Simulation summary

Within DFT (PBEsol), InPd₂Sr [R3̄m] is found to have a lowest optical phonon at the zone centre (negative if imaginary) of 78.43 cm⁻¹, a resistivity from phonons at 300 K (in the basal plane) of 7.361 μΩ cm, a resistivity from phonons at 300 K (along c) of 25.72 μΩ cm, an electron-phonon coupling constant λ of 0.315 and an electrons' mean free path at 300 K of 11.89 nm.